Calculated properties

crystal; symmetry; system; functional; remark; result
Hf2Pb3C3Sn2; R3m; -; PET-OMAD-S (machine-learned potential); -; volume 21 Å³/atom
TiNbAlC; P-6m2; -; PET-OMAD-S (machine-learned potential); without LO-TO splitting; top optical phonon 659 cm-1
Ru2GeSi; P21; -3% equibiaxial strain in (001), other strain components zero; PBEsol; -; "mean distance to the nearest neighbour 2.378 Å; shortest distance from Ge to its first shell of neighbours 2.400 Å; longest distance from Ge to its first shell of neighbours 2.954 Å"
HfZrSe4; -; free-standing 2D crystal, uniaxially strained by +3% along a shortest lattice vector, transverse dimensions unchanged; LDA; -; mean electron mass 0.30 m_e
SnSiO4; R-3m; -; SevenNet-0 (machine-learned potential); -; volume 23 Å³/atom
Pd2TeSe3; Pc; -1.5% (001) biaxial strain; rev-vdW-DF2; -; "density of states within about 0.4 eV of the Fermi level 0.566 states/eV per atom; energy relative to the unstrained cell 1.888 meV/atom"
WSTe; Pm; -; PET-OMAD-S (machine-learned potential); doubtful: it includes the strain energy of another functional's geometry; energy of formation -0.4 eV/atom
MoZr2N3; P-3m1; -; PET-OMat-S (machine-learned potential); without LO-TO splitting; top optical phonon 521 cm-1
NaSbF6; Fm-3m; uniaxial strain ε = -0.8% along [110]; PBEsol; -; "density 2.876 g/cm³; mean distance to the nearest neighbour 1.958 Å; shortest distance from F to its first shell of neighbours 1.908 Å; longest distance from F to its first shell of neighbours 1.909 Å; mean transverse strain 0.322 %"
SiO2; Fd-3m; -; PBEsol; doubtful; hole mass (harmonic mean over directions) 1.542 m_e
MgZn4SeTe4; Imm2; +2.4% uniaxial strain along [001]; PBE; -; "hole mass (harmonic mean over directions) 0.222 m_e; energy relative to the unstrained cell 1.924 meV/atom; uniaxial stress, positive in tension 0.924 GPa"
MnPS3; C2/m; -; rev-vdW-DF2; -; volume 20 Å³/atom
SrPbHf2O6; P4/mmm; -; PBE+U; doubtful; hole mass (harmonic mean over directions) 1.614 m_e
SnMgS2; P-6m2; -; rev-vdW-DF2; -; volume 30 Å³/atom
C40 TaGe2; -; -; PBE; -; "density of states within about 0.2 eV of the Fermi level 0.383 states/eV per atom; energy relative to the MoSi2 type structure -44.71 meV/atom"
Ga2S2Se; P-3m1; external pressure of 0.5 GPa; PBE; -; density of states within about 0.2 eV of the Fermi level 0.452 states/eV per atom